DFT results

| Formula | Symmetry | System | Method | Total spin magnetic moment of the cell [μ_B] | Largest on-site spin moment [μ_B] |
|---|---|---|---|---|---|
| NaAgO | Cmme | Co substituting for Ag, 1 in 8 | DFT-LDA | 2 | 1.760 |
| InGa5Al2N8 | C222 | neutral Ga vacancy (site 2 of 3), 32-atom cell | r2SCAN+rVV10 | 3 | 0.599 |
| TlGeVCl₆ | P312 | neutral Li interstitial, 27 atoms per supercell | WC | 7 | 2.199 |
| Bi2Ge3O9 | P63/m | Ti substituting for Bi, 1 in 4 | LDA+U | 0.998 | 0.881 |